Calculated properties

At the HSE06 level, the N interstitial (N_i) in 4H-carborundum (space group P6_3mc) (4H polytype, charge -1) (remark: from a small supercell, whose images affect the defect strongly) shows a distance between N and its 3rd closest Si neighbor of 1.98 Å, a spring constant for stretching between nitrogen and the 3rd closest silicon atom of 0.8 eV/Å², a distance between N and its 2nd closest neighboring C atom of 2.34 Å, a N–C stretching force constant for the 2nd nearest C atom of 7.7 eV/Å², a 4th shortest N–Si interatomic distance of 2.44 Å and a spring constant along the line from nitrogen to the 4th closest silicon atom of 1.8 eV/Å².